Formula  Space group  System  Functional  Remark  Result
rhombohedral HfNbB2  R-3m  in the HfNbC2 lattice  DFT (PBEsol)  without LO-TO splitting  highest optical phonon frequency at Γ 684 cm-1
B2 MgAu  Pm-3m  -0.8% uniaxial strain along [001]  vdW-DF-cx  -  ρλ figure of merit for basal-plane transport 8.789 10⁻¹⁶ Ω m²; c-axis resistivity–mean free path product 8.765 10⁻¹⁶ Ω m²; elastic strain energy -0.231 meV per atom; σ_uniaxial (tensile > 0) 0.204 GPa